Simulation summary

Ba2SeS [P4/mmm] / GW (G0W0@PBE) / calculated VBM–CBM gap: 3.24 eV
quartz-type GeO₂ (0001) surface, 9.5 Å slab / PBEsol / calculated VBM–CBM gap: 3.33 eV [experiment: bulk GeO2 (hexagonal, quartz type, P3121): band gap = 6.6 eV]